First-principles data

formula; system; theory; remark; result
hydroxylated α-cristobalite SiO2(101) with 4.9 single silanols per nm²; "reaction O-W(NtBu)2(NMe2)* + H2O → O-W(NtBu)2(OH)* + HNMe2 (co-reactant's ligand exchange; following O-H* + W(NtBu)2(NMe2)2 → O-W(NtBu)2(NMe2)* + HNMe2; the grafted W is bonded to one O of the surface), A = 1.63 nm² per surface cell"; transition-state theory on RPBE//r²SCAN+rVV10; "r2SCAN+rVV10 missed its lab check on barriers; the products lie above the transition state"; "log10 k_ads→TS (k in s⁻¹) at 300 °C 4.8; log10 k_ads→TS (k in s⁻¹) at 400 °C 5.8"
adsorbate-free Si(001)-(2×1); reaction GeH3C4H9(g) → GeH2C4H9* + H* (dissociative adsorption) at the two atoms of one dimer (bare Si and bare Si), A = 2.36 nm² per surface cell; transition-state theory on rev-vdW-DF2//r²SCAN+rVV10; r2SCAN+rVV10 missed its lab check on barriers; "log10 k_ads→TS (k in s⁻¹) at 400 °C 9.9; log10 k_ads→TS (k in s⁻¹) at 600 °C 10.4; log10 k_ads→TS (k in s⁻¹) at 800 °C 10.7; log10 k_ads→TS (k in s⁻¹) at 1000 °C 11.0"
W(110) with 8.0 F per nm² on its terrace; etch step *WOF + *F → WOF2(g) (the W is an adatom, and takes F from the terrace), 1.13 nm² cell; transition-state theory on RPBE//r²SCAN+rVV10; "not checked against measurements; a higher saddle may lie on the way; other bonds change too; the products lie above the transition state; the saddle may be that of another motion"; "decimal logarithm of the rate constant for surmounting the barrier (s⁻¹) at T = 25 °C -2.1; decimal logarithm of the rate constant for surmounting the barrier (s⁻¹) at T = 250 °C 4.2; decimal logarithm of the rate constant for surmounting the barrier (s⁻¹) at T = 600 °C 7.6"
H-passivated Si(001)-(2×1) with one C atom immediately below the reaction site; "reaction BH3(g) + H* → BH2* + H2(g) (exchange with a surface group; the two bonds swap partners) at a surface Si atom, A = 2.36 nm² per surface cell"; transition-state theory on HSE06-D3(BJ)//r²SCAN+rVV10; "not checked against measurements; a barrierless path may exist; a higher saddle may lie on the way; the saddle covers only a later part of the step; the saddle may be that of another motion"; log10 of the rate coefficient in s⁻¹ for crossing the barrier from the path's starting point at 400 °C 11.7
β-Si3N4(0001) slab capped with 6.0 OH/nm² and 6.0 NH/nm²; "etch step (*N)SiF3 + HF(g) + HF(g) → *NH + HF(g) + SiF4(g) (HF breaking the last Si-N back bond, with a second HF as the proton's relay; once the site has reacted with 2 HF), simulation cell of 1.50 nm²"; transition-state theory on HSE06-D3(BJ)//r²SCAN+rVV10 with a CCSD(T) cluster correction; "r2SCAN+rVV10 missed its lab check on barriers; the surface is metastable, as it has a lower form"; "log10 of the elementary-step rate constant in s⁻¹ from the adsorbed state at T = 25 °C -16.8; log10 of the elementary-step rate constant in s⁻¹ from the adsorbed state at T = 250 °C -4.5; log10 of the elementary-step rate constant in s⁻¹ from the adsorbed state at T = 600 °C 1.9"
otherwise H-covered GaN(0001), strained by −1.5% in its plane; reaction CH3* + H* → CH4(g) (recombinative desorption) at two neighbouring top atoms (Ga-CH3 and Ga-H), H on three top atoms in four, 1.02 nm² cell; transition-state theory on RPBE//r²SCAN+rVV10; r2SCAN+rVV10 missed its lab check on barriers; "decadic logarithm of the kinetic constant for passing over the barrier, k in s⁻¹, at 700 °C 1.0; decadic logarithm of the kinetic constant for passing over the barrier, k in s⁻¹, at 900 °C 3.0; decadic logarithm of the kinetic constant for passing over the barrier, k in s⁻¹, at 1100 °C 4.5"
hydroxylated (-111) surface of monoclinic HfO2, bearing 2.3 terminal and 2.3 bridging OH groups per square nanometre; "reaction O-Hf(NEtMe)3* → O-HfH(NEtMe)2* + MeN=CHMe (β-hydride elimination; following O-H* + Hf(NEtMe)4 → O-Hf(NEtMe)3* + HNEtMe; the grafted Hf is bonded to two O of the surface), A = 1.31 nm² per surface cell"; transition-state theory on HSE06-D3(BJ)//r²SCAN+rVV10; "not checked against measurements; the products lie above the transition state"; "decadic logarithm of the kinetic constant for passing over the barrier, k in s⁻¹, at 100 °C -13.7; decadic logarithm of the kinetic constant for passing over the barrier, k in s⁻¹, at 200 °C -8.0; decadic logarithm of the kinetic constant for passing over the barrier, k in s⁻¹, at 300 °C -4.3; decadic logarithm of the kinetic constant for passing over the barrier, k in s⁻¹, at 400 °C -1.7"
6-coordinate surface site on α-AlF3(01-12); ligand transfer F* + AlCl(CH3)2 → CH3* + AlFCl(CH3), which hands CH3 to a top Al atom (originally bonded to 6 F), surface area of 1.92 nm² per cell; transition-state theory on r²SCAN+rVV10; "this method missed its lab check on barriers; a higher saddle may lie on the way; a lower path may exist; the barrier may be largely the molecule's release from another site; the products lie above the transition state; the saddle may be that of another motion"; "log10 k_ads→TS (s⁻¹) at 150 °C, adsorbed state as reactant -5.0; log10 k_ads→TS (s⁻¹) at 250 °C, adsorbed state as reactant -1.7; log10 k_ads→TS (s⁻¹) at 350 °C, adsorbed state as reactant 0.5"
Ge(100)-(2×1) with OH-Ge-Ge-H dimers, all oriented the same way along the row; reaction O-H* + AlCl3 → O-AlCl2* + HCl (first ligand exchange), A = 1.28 nm² per surface cell; transition-state theory on ωB97M-V//r²SCAN+rVV10; "r2SCAN+rVV10 missed its lab check on barriers; the products lie above the transition state"; "log10 k_ads→TS (k in s⁻¹) at 100 °C 0.4; log10 k_ads→TS (k in s⁻¹) at 200 °C 3.0; log10 k_ads→TS (k in s⁻¹) at 300 °C 4.6; log10 k_ads→TS (k in s⁻¹) at 400 °C 5.8"
H:Si(001)-2×1 with one Sb atom paired with the first atom in its dimer; reaction H* + H* → H2(g) (recombinative desorption) at neighbouring atoms of two dimers in one row (Si-H and Si-H), Sb without H, 2.36 nm² supercell; transition-state theory on ωB97M-V//r²SCAN+rVV10; r2SCAN+rVV10 missed its lab check on barriers; "decadic logarithm of the kinetic constant for passing over the barrier, k in s⁻¹, at 400 °C -7.0; decadic logarithm of the kinetic constant for passing over the barrier, k in s⁻¹, at 600 °C -2.2; decadic logarithm of the kinetic constant for passing over the barrier, k in s⁻¹, at 800 °C 0.9; decadic logarithm of the kinetic constant for passing over the barrier, k in s⁻¹, at 1000 °C 3.0"
H-terminated Si(001)-(2×1) except at the reaction site; "reaction SiCl4(g) → SiCl3* + Cl* (dissociative adsorption; SiCl3 goes to the Ge atom and Cl to the Si atom) at neighbouring atoms of two dimers in one row (bare Si and bare Ge), A = 2.36 nm² per surface cell"; transition-state theory on rev-vdW-DF2//r²SCAN+rVV10; r2SCAN+rVV10 missed its lab check on barriers; "log10 k_ads→TS (k in s⁻¹) at 800 °C 11.5; log10 k_ads→TS (k in s⁻¹) at 1000 °C 11.6"
amorphous InGaZnO4 with 6.9×10¹⁴ OH/cm²; "reaction O-H* + O-Sn(NMe2)3* → (O)2Sn(NMe2)2* + HNMe2 (later ligand exchange; following O-H* + Sn(NMe2)4 → O-Sn(NMe2)3* + HNMe2; the grafted Sn is bonded to two O of the surface), A = 1.16 nm² per surface cell"; transition-state theory on HSE06-D3(BJ)//r²SCAN+rVV10; "r2SCAN+rVV10 missed its lab check on barriers; one patch of a glass that a learned potential made; the products lie above the transition state"; "decadic logarithm of the kinetic constant for passing over the barrier, k in s⁻¹, at 100 °C -0.1; decadic logarithm of the kinetic constant for passing over the barrier, k in s⁻¹, at 200 °C 2.5; decadic logarithm of the kinetic constant for passing over the barrier, k in s⁻¹, at 300 °C 4.1; decadic logarithm of the kinetic constant for passing over the barrier, k in s⁻¹, at 400 °C 5.3"
uncovered (10-10) face of ZnO in the wurtzite structure; "reaction HfCl3* → HfCl2* + Cl* (further dissociation; following HfCl4 → HfCl3* + Cl*; the grafted Hf is bonded to three O of the surface), A = 1.34 nm² per surface cell"; transition-state theory on RPBE//r²SCAN+rVV10; not checked against measurements; "decadic logarithm of the kinetic constant for passing over the barrier, k in s⁻¹, at 100 °C 10.5; decadic logarithm of the kinetic constant for passing over the barrier, k in s⁻¹, at 200 °C 10.9; decadic logarithm of the kinetic constant for passing over the barrier, k in s⁻¹, at 300 °C 11.2; decadic logarithm of the kinetic constant for passing over the barrier, k in s⁻¹, at 400 °C 11.4"
clean (110) surface of InAs; reaction Sn (adatom) + In (top layer) → Sn (top layer) + In (adatom) (an adatom's exchange into the top layer), A = 1.57 nm² per surface cell; transition-state theory on RPBE//r²SCAN+rVV10; not checked against measurements; "decadic logarithm of the kinetic constant for passing over the barrier, k in s⁻¹, at 400 °C 6.1; decadic logarithm of the kinetic constant for passing over the barrier, k in s⁻¹, at 550 °C 7.3; decadic logarithm of the kinetic constant for passing over the barrier, k in s⁻¹, at 700 °C 8.1"